Simulation summary

wurtzite AlN with zirconium substituted on 6.25% of cation sites and a compensating cation-vacancy concentration of 2.08% of cation sites, (0001) layer biaxially strained by +1%, one Al44Zr3N48 quasirandom cell, no configurational averaging / GGA-PBEsol (remark: the same calculation in r2SCAN+rVV10 missed its lab check) / optical permittivity perpendicular to c 4.86 / optical permittivity along c 5.11
wurtzite-phase AlN in which phosphorus occupies 8.33% of the anion positions, relaxed lattice, Al48P4N44 simulation cell / GGA-PBEsol (remark: the same calculation in r2SCAN+rVV10 missed its lab check) / optical permittivity perpendicular to c 5.03 / optical permittivity along c 5.40
w-Al0.75Sc0.25N:B with B at 8.33% of cation sites, (0001) layer biaxially strained by -3%, one Al32Sc12B4N48 quasirandom cell, no configurational averaging / r2SCAN meta-GGA (remark: the same calculation in r2SCAN+rVV10 missed its lab check) / optical permittivity perpendicular to c 4.87 / optical permittivity along c 5.07
wurtzite AlN with Mg on 16.7% of the cation sites and Ta on 8.33% of the cation sites, (0001) film at -3% biaxial strain, one quasi-random Al36Mg8Ta4N48 cell / GGA-PBEsol (remark: the same calculation in r2SCAN+rVV10 missed its lab check) / optical permittivity perpendicular to c 4.96 / optical permittivity along c 5.27
(Ca, Si)-codoped w-AlN with Ca on 8.33% and Si on 8.33% of cation sites, (0001) layer biaxially strained by -3%, one Al40Ca4Si4N48 quasirandom cell, no configurational averaging / GGA-PBEsol (remark: the same calculation in r2SCAN+rVV10 missed its lab check) / optical permittivity perpendicular to c 4.68 / optical permittivity along c 4.97
wurtzite GaN with Lu on 16.7% of the cation sites, (0001) film at -2% biaxial strain, one quasi-random Ga40Lu8N48 cell / r2SCAN+rVV10 (remark: this method missed its lab check) / optical permittivity perpendicular to c 5.55 / optical permittivity along c 5.79
columnar-ordered Sc-substituted wurtzite GaN (Sc on 16.7% of cation sites, filled columns parallel to the c axis), relaxed lattice, Ga40Sc8N48 simulation cell / r2SCAN meta-GGA (remark: the same calculation in r2SCAN+rVV10 missed its lab check) / optical permittivity perpendicular to c 5.58 / optical permittivity along c 5.69
(Zn, Ti)-codoped w-AlN with Zn on 8.33% and Ti on 8.33% of cation sites, (0001) layer biaxially strained by -1%, one Al40Zn4Ti4N48 quasirandom cell, no configurational averaging / r2SCAN+rVV10 (remark: this method missed its lab check) / optical permittivity perpendicular to c 4.68 / optical permittivity along c 5.09
w-AlN:B with B at 16.7% of cation sites, (0001) layer biaxially strained by +1%, one Al40B8N48 quasirandom cell, no configurational averaging / r2SCAN meta-GGA (remark: the same calculation in r2SCAN+rVV10 missed its lab check) / optical permittivity perpendicular to c 4.35 / optical permittivity along c 4.49
(Mg, Zr)-codoped w-Al0.75Sc0.25N with Mg on 2.08% and Zr on 2.08% of cation sites, zero pressure, one Al34Sc12ZrMgN48 SQS / r2SCAN meta-GGA (remark: the same calculation in r2SCAN+rVV10 missed its lab check) / optical permittivity perpendicular to c 4.85 / optical permittivity along c 5.07
w-Ga0.75Sc0.25N:Gd with Gd at 2.08% of cation sites, zero pressure, one Ga35Sc12GdN48 SQS / DFT-LDA (remark: the same calculation in r2SCAN+rVV10 missed its lab check) / optical permittivity perpendicular to c 6.13 / optical permittivity along c 6.28
wurtzite GaN doped with Sc (50% of all cation sites), with the dopants restricted to alternating c-planes, relaxed lattice, Ga24Sc24N48 simulation cell / r2SCAN+rVV10 (remark: this method missed its lab check) / optical permittivity perpendicular to c 6.14 / optical permittivity along c 5.92
(Ga, Gd)-codoped w-AlN with Ga on 16.7% and Gd on 16.7% of cation sites, zero pressure, one Al32Ga8Gd8N48 SQS / DFT-LDA (remark: the same calculation in r2SCAN+rVV10 missed its lab check) / optical permittivity perpendicular to c 5.44 / optical permittivity along c 5.53
w-AlN:Y with Y at 33.3% of cation sites, (0001) layer biaxially strained by -2%, one Al32Y16N48 quasirandom cell, no configurational averaging / r2SCAN+rVV10 (remark: this method missed its lab check) / optical permittivity perpendicular to c 5.19 / optical permittivity along c 5.26
wurtzite AlN with In on 16.7% of the cation sites, (0001) film at -2% biaxial strain, one quasi-random Al40In8N48 cell / DFT-LDA (remark: the same calculation in r2SCAN+rVV10 missed its lab check) / optical permittivity perpendicular to c 4.81 / optical permittivity along c 5.11
wurtzite AlN with silicon substituted on 6.25% of cation sites and a compensating cation-vacancy concentration of 2.08% of cation sites, (0001) layer biaxially strained by -1%, one Al44Si3N48 quasirandom cell, no configurational averaging / r2SCAN meta-GGA (remark: the same calculation in r2SCAN+rVV10 missed its lab check) / optical permittivity perpendicular to c 4.16 / optical permittivity along c 4.37
w-AlN:B with B at 4.17% of cation sites, (0001) layer biaxially strained by +3%, one Al46B2N48 quasirandom cell, no configurational averaging / r2SCAN meta-GGA (remark: the same calculation in r2SCAN+rVV10 missed its lab check) / optical permittivity perpendicular to c 4.31 / optical permittivity along c 4.43
w-AlN:In with In at 33.3% of cation sites, (0001) layer biaxially strained by +2%, one Al32In16N48 quasirandom cell, no configurational averaging / r2SCAN+rVV10 (remark: this method missed its lab check) / optical permittivity perpendicular to c 5.11 / optical permittivity along c 5.27
(Zn, Ti)-codoped w-AlN with Zn on 16.7% and Ti on 16.7% of cation sites, (0001) layer biaxially strained by -2%, one Al32Zn8Ti8N48 quasirandom cell, no configurational averaging / r2SCAN+rVV10 (remark: this method missed its lab check) / optical permittivity perpendicular to c 5.28 / optical permittivity along c 5.58
(In, Lu)-codoped w-AlN with In on 8.33% and Lu on 8.33% of cation sites, zero pressure, one Al40In4Lu4N48 SQS / r2SCAN meta-GGA (remark: the same calculation in r2SCAN+rVV10 missed its lab check) / optical permittivity perpendicular to c 4.60 / optical permittivity along c 4.79
(Ca, Zr)-codoped w-AlN with Ca on 16.7% and Zr on 16.7% of cation sites, (0001) layer biaxially strained by +3%, one Al32Ca8Zr8N48 quasirandom cell, no configurational averaging / DFT-LDA (remark: the same calculation in r2SCAN+rVV10 missed its lab check) / optical permittivity perpendicular to c 5.62 / optical permittivity along c 5.88
wurtzite GaN with Zn on 4.17% of the cation sites and Si on 4.17% of the cation sites, stress-free, one quasi-random Ga44Zn2Si2N48 cell / r2SCAN meta-GGA (remark: the same calculation in r2SCAN+rVV10 missed its lab check) / optical permittivity perpendicular to c 5.34 / optical permittivity along c 5.51
wurtzite AlN with In on 25% of the cation sites, stress-free, one quasi-random Al36In12N48 cell / HSE06 hybrid DFT (remark: the same calculation in r2SCAN+rVV10 missed its lab check) / optical permittivity perpendicular to c 4.64 / optical permittivity along c 4.82
w-AlN:Sc with Sc at 8.33% of cation sites, (0001) layer biaxially strained by -2%, one Al44Sc4N48 quasirandom cell, no configurational averaging / r2SCAN+rVV10 (remark: this method missed its lab check) / optical permittivity perpendicular to c 4.36 / optical permittivity along c 4.59